DFT results

InAl7Sb8 in Pmn21 | HSE06 with spin-orbit coupling | HSE06 energy gap without minus with spin-orbit interaction: 0.11 eV
CuSc15O16(SeO3)8 in No. 1 | r2SCAN meta-GGA | ΔE vs. competing phases: 15 meV/atom
Gd2GaAlO6(010) in No. 14, against: GaN | r2SCAN meta-GGA | semi-local DFT ionization potential (IP): 6.96 eV | semilocal EA: 1.97 eV
UO2(SeO3) in No. 11 | r²SCAN+rVV10 | compression modulus: 34 GPa
ZrGaAlSi in I-4m2 | r2SCAN meta-GGA | rigidity modulus: 67 GPa | Young's modulus of elasticity: 168 GPa
TiGeBi(001) in No. 129, slab: large | r2SCAN meta-GGA | r2SCAN-calculated fluorine adsorption energy ΔE_F: -0.42 eV
FeTaSb7(BF4)7F36(010) in No. 6 | r²SCAN+rVV10 | γ_surf: 0.14 J/m2
Li2CuO2(013) in No. 71 | r²SCAN+U | γ_surf: 0.88 J/m2